DFT results

With r²SCAN, we obtain for Nb incorporated on the Ti sublattice in B27-TiB (1/16 substitution) a substitution energy of 0.05 eV. Calculations on VTiO₄ [I4̄m2] with DFT-LDA yield a density of states within about 0.2 eV of the Fermi level of 0.544 states/eV per atom, a spin polarisation near the Fermi level of 89.15 % and a largest spin moment on one atom of 0.864 μB. With DFT-LDA, we obtain for NiAs-type CrSb(112̄0) [P6₃/mmc] (film thickness 8.0 Å) a work function of 4.75 eV. Calculations on AlN(110) [F4̄3m] (film thickness 4.6 Å) with HSE yield a computed band gap of 2.80 eV. In the lab, bulk AlN (zincblende, F-43m) shows a band gap of 5.34 eV. With GGA-PBEsol, we obtain for the (101̄0) facet of lonsdaleite (C) (hydrogen-terminated film, 4.3 Å thick) an ionization energy of 3.56 eV. With DFT-LDA, we obtain for Ga incorporated on the Al sublattice (next to 8 Al and 4 W) in Al₅CoW₂ [P4/mmm] (1/20 substitution) (remark: doubtful: it includes the strain energy of another functional's geometry) a substitution energy of 0.25 eV. With r²SCAN, we obtain for Mn incorporated on the Cu sublattice in ZnCu₂GeTe₄ [I4̄2m] (1/8 substitution) (remark: doubtful: the moment doesn't fit the electron count, so bands are partly filled on this k-mesh) a net spin moment of the cell of 4.381 μB and a largest spin moment on one atom of 4.261 μB. Calculations on Bi₂Ca(001) [Cmcm] (film thickness 6.8 Å) with r²SCAN yield a mean distance to the nearest neighbour of 3.237 Å, a distance between the film's outermost nuclei of 4.781 Å and a shortest distance between two atoms of 3.036 Å.